amorphous indium gallium zinc oxide with an atomic ratio of In:Ga:Zn = 3:2:1, H atom (of a hydroxyl; nearest O at 1.008 and 1.63 Å; its O has Ga at 1.99 Å (which has 5 O), In at 2.25 Å (6 O), In at 2.28 Å (6 O)) at interstitial H (charge +1; as a hydroxyl; nearest metals In at 2.6 Å, In at 2.6 Å, Ga at 2.6 Å, Ga at 2.7 Å and In at 3.0 Å)
functional: HSE06 on r2SCAN geometries
remark: such values missed their lab check, which had only other elements; a learned potential made the glass
quadrupole coupling C_Q of ²H: 0.179 MHz
field-gradient asymmetry η: 0.07

amorphous In-Zn oxide (In:Zn = 1:2), H atom (neighbours Zn at 1.67 Å (which has 3 O), Zn at 1.70 Å (3 O); nearest O at 2.61 and 2.81 Å) at an O vacancy holding one H (charge +1; as H on metal; the missing O was bonded to 1 In and 3 Zn; nearest metals Zn at 1.9 Å, Zn at 2.0 Å, In at 2.3 Å, Zn at 2.6 Å and Zn at 3.4 Å)
functional: HSE06 on r2SCAN geometries
remark: such values missed their lab check, which had only other elements; a learned potential made the glass
quadrupole coupling C_Q of ²H: 0.059 MHz
field-gradient asymmetry η: 0.40

amorphous Ga2O3, H atom (neighbours Ga at 1.58 Å (which has 3 O); nearest O at 2.55 and 2.56 Å) at an O vacancy holding one H (charge +1; as H on metal; the missing O was bonded to 3 Ga; nearest metals Ga at 1.9 Å, Ga at 2.2 Å, Ga at 2.6 Å, Ga at 2.7 Å and Ga at 2.9 Å)
functional: LAK on r2SCAN geometries
remark: such values missed their lab check, which had only other elements; a learned potential made the glass
quadrupole coupling C_Q of ²H: 0.073 MHz
field-gradient asymmetry η: 0.03

amorphous InGaZnO4, H atom (neighbours Zn at 1.61 Å (which has 3 O), Ga at 1.90 Å (5 O); nearest O at 2.55 and 2.55 Å) at an O vacancy with one H 2.2 Å away (charge -1; as H on metal; the missing O was bonded to 1 In, 1 Ga and 1 Zn; the metals nearest to the vacant site are In at 1.6 Å, Ga at 1.7 Å, Zn at 2.5 Å, Zn at 2.7 Å and Ga at 3.7 Å)
functional: LAK on r2SCAN geometries
remark: such values missed their lab check, which had only other elements; a learned potential made the glass; metals trap two of the electrons, and in HSE06 such forms are almost never as stable as charge +1
quadrupole coupling C_Q of ²H: 0.063 MHz
field-gradient asymmetry η: 0.32

amorphous indium gallium zinc oxide with an atomic ratio of In:Ga:Zn = 5:1:6, H atom (neighbours In at 1.96 Å (which has 5 O), In at 2.01 Å (5 O); nearest O at 2.71 and 2.88 Å) at an O vacancy holding one H (charge +1; as H on metal; the missing O was bonded to 3 In; nearest metals In at 2.1 Å, In at 2.3 Å, In at 2.5 Å, Zn at 3.4 Å and In at 3.5 Å)
functional: r2SCAN meta-GGA
remark: such values missed their lab check, which had only other elements; a learned potential made the glass
quadrupole coupling C_Q of ²H: 0.044 MHz
field-gradient asymmetry η: 0.28

amorphous In-Ga-Zn oxide (In:Ga:Zn = 4:1:1), H atom (neighbours In at 1.80 Å (which has 4 O); nearest O at 2.85 and 2.88 Å) at interstitial H (charge -1; as H on metal; nearest metals In at 1.8 Å, In at 3.1 Å, In at 3.4 Å, In at 3.5 Å and In at 3.5 Å)
functional: LAK on r2SCAN geometries
remark: such values missed their lab check, which had only other elements; a learned potential made the glass; usually not the lowest form at this charge
quadrupole coupling C_Q of ²H: 0.051 MHz
field-gradient asymmetry η: 0.01

amorphous Ga-Zn mixed oxide with a molar Ga-to-Zn ratio of 1:5, H atom (of a hydroxyl; nearest O at 0.987 and 1.84 Å; its O has Zn at 1.97 Å (which has 4 O), Zn at 2.04 Å (4 O), Zn at 2.12 Å (5 O)) at interstitial H (charge +1; as a hydroxyl; nearest metals Zn at 2.4 Å, Zn at 2.4 Å, Zn at 2.5 Å, Zn at 2.5 Å and Zn at 2.7 Å)
functional: HSE06 on r2SCAN geometries
remark: such values missed their lab check, which had only other elements; a learned potential made the glass
quadrupole coupling C_Q of ²H: 0.227 MHz
field-gradient asymmetry η: 0.05

amorphous In-Zn mixed oxide with a molar In-to-Zn ratio of 5:1, H atom (of a hydroxyl; nearest O at 0.992 and 1.75 Å; its O has Zn at 2.04 Å (which has 5 O), In at 2.23 Å (5 O), In at 2.36 Å (6 O)) at interstitial H (charge +1; as a hydroxyl; nearest metals Zn at 2.4 Å, In at 2.6 Å, Zn at 2.7 Å, In at 2.7 Å and In at 2.8 Å)
functional: HSE06 on r2SCAN geometries
remark: such values missed their lab check, which had only other elements; a learned potential made the glass
quadrupole coupling C_Q of ²H: 0.212 MHz
field-gradient asymmetry η: 0.04

amorphous Ga-Zn mixed oxide with a molar Ga-to-Zn ratio of 1:1, H atom (neighbours Ga at 1.62 Å (which has 3 O), Zn at 1.94 Å (3 O); nearest O at 2.85 and 2.87 Å) at an O vacancy holding one H (charge +1; as H on metal; the missing O was bonded to 2 Ga and 1 Zn; nearest metals Ga at 1.8 Å, Zn at 2.1 Å, Ga at 2.8 Å, Zn at 2.9 Å and Ga at 3.2 Å)
functional: HSE06 on r2SCAN geometries
remark: such values missed their lab check, which had only other elements; a learned potential made the glass
quadrupole coupling C_Q of ²H: 0.077 MHz
field-gradient asymmetry η: 0.12

amorphous In-Ga mixed oxide with a molar In-to-Ga ratio of 1:5, H atom (neighbours Ga at 1.57 Å (which has 4 O); nearest O at 2.43 and 2.43 Å) at interstitial H (charge -1; as H on metal; nearest metals Ga at 1.6 Å, Ga at 2.3 Å, Ga at 2.4 Å, Ga at 2.8 Å and Ga at 3.0 Å)
functional: LAK on r2SCAN geometries
remark: such values missed their lab check, which had only other elements; a learned potential made the glass; usually not the lowest form at this charge
quadrupole coupling C_Q of ²H: 0.070 MHz
field-gradient asymmetry η: 0.31

amorphous In-Ga mixed oxide with a molar In-to-Ga ratio of 3:1, H atom (neighbours In at 1.92 Å (which has 5 O), In at 1.94 Å (5 O), In at 2.43 Å (6 O); nearest O at 2.44 and 2.58 Å) at interstitial H (charge -1; as H on metal; nearest metals In at 1.9 Å, In at 1.9 Å, In at 2.4 Å, In at 3.1 Å and In at 3.2 Å)
functional: r2SCAN meta-GGA
remark: such values missed their lab check, which had only other elements; a learned potential made the glass; usually not the lowest form at this charge
quadrupole coupling C_Q of ²H: 0.049 MHz
field-gradient asymmetry η: 0.41

amorphous indium gallium zinc oxide with an atomic ratio of In:Ga:Zn = 2:1:2, H atom (neighbours Zn at 1.87 Å (which has 3 O), In at 1.97 Å (5 O), In at 2.18 Å (4 O); nearest O at 2.71 and 2.73 Å) at an O vacancy holding one H (charge +1; as H on metal; the missing O was bonded to 2 In and 1 Zn; nearest metals In at 2.0 Å, Zn at 2.1 Å, In at 2.1 Å, Zn at 2.9 Å and Ga at 3.6 Å)
functional: HSE06 on r2SCAN geometries
remark: such values missed their lab check, which had only other elements; a learned potential made the glass; the sign means little, as η is near 1
quadrupole coupling C_Q of ²H: -0.035 MHz
field-gradient asymmetry η: 0.97